{"formula": "CuPdPtS4", "sg": "Imma, no. 74", "xc": "r²SCAN", "electrons per atom (filled shells, Cu 3d)": 9.6, "band centre from the Fermi level (filled shells, Cu 3d) [eV]": -2.67, "electrons per atom (filled shells, Pd 4d)": 8.7, "band centre from the Fermi level (filled shells, Pd 4d) [eV]": -3.91, "electrons per atom (filled shells, Pt 5d)": 8.2, "band centre from the Fermi level (filled shells, Pt 5d) [eV]": -4.85}
{"formula": "MnFe6Co", "sg": "R-3m", "xc": "r²SCAN", "electrons per atom (filled shells, Mn 3d)": 5.8, "band centre from the Fermi level (filled shells, Mn 3d) [eV]": -2.14, "electrons per atom (filled shells, Fe 3d)": 6.7, "band centre from the Fermi level (filled shells, Fe 3d) [eV]": -2.47, "electrons per atom (filled shells, Co 3d)": 7.8, "band centre from the Fermi level (filled shells, Co 3d) [eV]": -2.55}
{"formula": "Sr3SbAs2", "sg": "P-62m, no. 189", "xc": "r2SCAN+rVV10", "electrons per atom (filled shells, As 4p)": 4.4, "band centre from the valence band top (filled shells, As 4p) [eV]": -1.99}
{"formula": "Au6Zn8Ga", "sg": "R-3", "xc": "r²SCAN", "electrons per atom (filled shells, Ga 4p)": 2.8, "band centre from the Fermi level (filled shells, Ga 4p) [eV]": -3.94}
{"formula": "LaCu5Zn7", "sg": "Imm2, no. 44", "xc": "r²SCAN", "electrons per atom (filled shells, Zn 3d)": 10, "band centre from the Fermi level (filled shells, Zn 3d) [eV]": -7.52}
{"formula": "BaPt2Zn2", "sg": "I4/mmm", "xc": "r²SCAN", "electrons per atom (filled shells, Ba 5p)": 6.0, "band centre from the Fermi level (filled shells, Ba 5p) [eV]": -13.30, "electrons per atom (filled shells, Pt 5d)": 9.4, "band centre from the Fermi level (filled shells, Pt 5d) [eV]": -3.00, "electrons per atom (filled shells, Zn 3d)": 10, "band centre from the Fermi level (filled shells, Zn 3d) [eV]": -7.26}
{"formula": "RbLiSeCl6", "sg": "P312, no. 149", "xc": "r2SCAN+rVV10", "electrons per atom (filled shells, Rb 4p)": 6.0, "band centre from the valence band top (filled shells, Rb 4p) [eV]": -8.62, "electrons per atom (filled shells, Se 4p)": 2.9, "electrons per atom (filled shells, Cl 3p)": 5.4, "band centre from the valence band top (filled shells, Cl 3p) [eV]": -1.31}
{"formula": "C10H16I2N2O2", "sg": "P21/c, no. 14", "xc": "r2SCAN+rVV10", "electrons per atom (filled shells, C 2p)": 2.8, "band centre from the valence band top (filled shells, C 2p) [eV]": -5.26, "electrons per atom (filled shells, H 1s)": 0.5, "band centre from the valence band top (filled shells, H 1s) [eV]": -7.17, "electrons per atom (filled shells, O 2p)": 5.0, "band centre from the valence band top (filled shells, O 2p) [eV]": -5.24}
{"formula": "La2YScO", "sg": "P4/mmm", "xc": "r2SCAN+rVV10", "electrons per atom (filled shells, La 5d)": 2.4, "band centre from the Fermi level (filled shells, La 5d) [eV]": -1.06, "electrons per atom (filled shells, La 4f)": 0.1, "band centre from the Fermi level (filled shells, La 4f) [eV]": -1.13, "electrons per atom (filled shells, Y 4d)": 1.9, "band centre from the Fermi level (filled shells, Y 4d) [eV]": -0.84}
{"formula": "C13H13F2IN2", "sg": "P-1, no. 2", "xc": "r2SCAN+rVV10", "electrons per atom (filled shells, C 2p)": 2.8, "band centre from the valence band top (filled shells, C 2p) [eV]": -5.39, "electrons per atom (filled shells, H 1s)": 0.7, "band centre from the valence band top (filled shells, H 1s) [eV]": -5.92, "electrons per atom (filled shells, N 2p)": 3.3, "band centre from the valence band top (filled shells, N 2p) [eV]": -4.18}
{"formula": "LaRhAuAl2", "sg": "P4/nmm, no. 129", "xc": "r²SCAN", "electrons per atom (filled shells, La 5d)": 2.1, "band centre from the Fermi level (filled shells, La 5d) [eV]": -2.59, "electrons per atom (filled shells, La 4f)": 0.2, "band centre from the Fermi level (filled shells, La 4f) [eV]": -1.95, "electrons per atom (filled shells, Rh 4d)": 8.5, "band centre from the Fermi level (filled shells, Rh 4d) [eV]": -2.78}
{"formula": "La2AgGa7", "sg": "P-4m2, no. 115", "xc": "r²SCAN", "electrons per atom (filled shells, La 5d)": 2.1, "band centre from the Fermi level (filled shells, La 5d) [eV]": -2.75, "electrons per atom (filled shells, La 4f)": 0.2, "band centre from the Fermi level (filled shells, La 4f) [eV]": -1.68, "electrons per atom (filled shells, Ag 4d)": 9.7, "band centre from the Fermi level (filled shells, Ag 4d) [eV]": -5.60}